Calculated properties

TPSS predicts that Cr5 Mg1 Se5 Te3 (Cm) (remark: doubtful: it includes the strain energy of another functional's geometry) has a mixing energy relative to MgCr5Te8 and MgCr5Se8 in the F-43m structure of -9.793 meV/atom.